- free-standing rutile (P42/mnm) TiO₂(110) slab with 4 cation layers, 2×1 cell, with 1 × (O replaced by 2 F) on each face per 38 Å² cell: PBEsol on r2SCAN+rVV10 geometries (remark: not checked against measurements; these methods wrongly put other TiO2 phases below rutile) energy relative to the bulk rutile (P42/mnm) phase and free HF and H2O at 0 K -10.5 meV per cation